β-silicon nitride (P6₃/m), V_Si, charge -1, spin 1/2, about C1 symmetry, nucleus: N with 2 Si at 1.63 Å, 3.18 Å from the atom with the most spin | PBEsol on HSE06 geometries | isotropic ¹⁴N hfcc 14.4 MHz | nitrogen-14 anisotropic hyperfine parameter (A∥ − a)/2 4.15 MHz | ¹⁴N NQCC 0.67 MHz | Voronoi atomic spin population ρ 0.094 electrons